Simulation summary

ordered ScIn₀.₅Al₀.₅O₃ (space group No. 146) by RPBE -> computed minimum direct energy gap 3.774 eV
Co₂NiIn (space group No. 139), (001) plane strained biaxially by +2.4% by PET-OMat-S (machine-learned potential) -> strain-induced change in total energy 6.526 meV/atom, average of the two in-plane principal stresses (tension taken as positive) 3.016 GPa
ordered Mg₀.₃₇₅Zn₀.₆₂₅S (space group No. 6), (100) plane strained biaxially by +1% by DFT (LDA) -> computed minimum direct energy gap 2.255 eV
MoSeTe (space group P-6m2) by DFT (LDA) -> computed minimum direct energy gap 0.722 eV
FeCo₃ (space group No. 25), (001) plane strained biaxially by -0.5% by EAM (force field) -> mean atomic volume 11 Å^3/atom
ordered In₀.₂₅Ga₀.₇₅As₀.₅Sb₀.₅ (space group No. 156), (0001) plane strained biaxially by +1.6% by AM05 -> strain-induced change in total energy 4.952 meV/atom, average of the two in-plane principal stresses (tension taken as positive) 1.736 GPa
Li₂Fe₃NbO₈ (space group No. 166) by DFT-PBE (remark: not the ground state) -> spin polarization near the Fermi level -1.11 %, largest atomic spin magnetic moment 3.845 μ_B
Nb4VC5 (space group R-3m), +2% biaxial strain in the (11-20) plane, other dimensions held by BLYP -> DOS within ~0.2 eV of EF 0.458 states/eV per atom
FeCoAs₂ (space group No. 31), (001) plane strained biaxially by +1.2% by DFT-PBEsol (remark: doubtful) -> DOS within ~0.2 eV of EF 0.377 states/eV per atom
GeSi2 (space group P3m1), +1% uniaxial strain along [0001] by Tersoff (force field) -> mean atomic volume 21 Å^3/atom
LuTaO₄ (space group No. 31), lattice parameters set to ScTaO₄ values by DFT-r2SCAN -> computed minimum direct energy gap 5.081 eV
cubic K₂SnBr₆, under biaxial strain of -1.5% in the (110) plane, other dimensions fixed by PET-MAD-S 1.6 (machine-learned potential) -> strain-induced change in total energy 1.805 meV/atom, average of the two in-plane principal stresses (tension taken as positive) -0.617 GPa
GeMoN₂F₄ (space group No. 38) by PBE+D3(BJ) (remark: doubtful) -> electron effective mass 3.98 m0
zinc-blende GaBi by DFT (LDA) -> DOS within ~0.2 eV of EF 0.142 states/eV per atom
FePdPt2 (space group Pmmm), +0.75% shear strain between [010] and [100] by DFT-PBEsol -> mean NN distance 2.698 angstrom, minimum first-shell distance around Pt 2.698 angstrom, longest center-to-vertex distance in the Pt coordination polyhedron 2.723 angstrom
ordered Ga₀.₅Al₀.₅P (space group No. 156) by DFT-PBE -> unit-cell parameter a 3.884 angstrom, c 6.390 angstrom, density ρ 3.155 g/cm3, mean NN distance 2.382 angstrom